{"compound": "In-Ga-Zn oxide (amorphous, 2:2:1 metal atomic ratio)", "system": "Zn atom (bonded to 4 O; to 5 O without the defect; 2.48 Å from the defect) at interstitial H (charge -1; as H on metal; nearest metals Ga at 1.6 Å, Ga at 2.4 Å, Zn at 2.5 Å, Zn at 3.0 Å and In at 3.5 Å)", "method": "HSE06 on r²SCAN geometries", "remark": "such values missed their lab check; a learned potential made the glass; usually not the lowest form at this charge; includes a lasting rearrangement of the glass", "C_Q(⁶⁷Zn) [MHz]": -31.2}
{"compound": "H2O2 + W(O)2(OH)(OW(O)2(OH)) → W(O)2(OH)2 + W(O)2(OH)(OOH) (in water)", "system": "undissociated molecules at 1 mol/L in pure water, no explicit solvent", "method": "LC-ωPBE-D3(BJ)/SMD//B3LYP-D4", "remark": "checked against only a few measurements", "free energy of reaction ΔG_r (T = 25 °C) [kJ/mol]": 25.3}